First-principles data

| Crystal | Space group | Case | Functional | Remark | Result | measured |
|---|---|---|---|---|---|---|
| Rh4PtZn4Ge | R-3m | reaction: release_Zn | the RPA on a reaction (on r2SCAN's orbitals) | - | RPA energy change ΔE on decomposition yielding solid Zn 1.00 eV per Zn atom | - |
| monoclinic Ti2Mo2C3 | C2/m, no. 12 | - | PBEsol+DMFT at 600 K with a fixed double counting, paramagnetic | - | paramagnetic DMFT band gap 0.0 eV; m*/m_DFT from DMFT 1.10; DMFT electronic specific heat coefficient per formula unit 6.6 mJ/(mol K²); maximum DMFT instantaneous local moment √⟨m_z²⟩ 1.74 μ_B; maximum persistent local magnetic moment along one axis in the paramagnetic state (DMFT) 0.10 μ_B | - |
| tetragonal LaMn3AlN4 | P42/m, no. 84 | - | HSE06 hybrid DFT | - | calculated Eg 0.89 eV | - |
| defect chalcopyrite zinc gallium selenide | - | - | an optimally tuned hybrid with spin-orbit coupling | - | calculated Eg 2.84 eV | band gap = 2.2 eV (defect chalcopyrite, 298 K, approximate) |
| AgZn3ScSe5 | Pm | - | r2SCAN+rVV10 | - | atomic volume 23.0 Å³/atom | - |
| orthorhombic CaRu2O4 | Pnma, no. 62 | - | r2SCAN meta-GGA | - | magnetic moment per atom 0.00 μB/atom | - |
| monoclinic Li2CuFeRh4O9 | Cm, no. 8 | - | r2SCAN+U | - | atomic volume 10.7 Å³/atom | - |
| triclinic Ba3NbO6 | P1, no. 1 | - | r2SCAN meta-GGA | the magnetic order is undecided | magnetic moment per atom 0.10 μB/atom | - |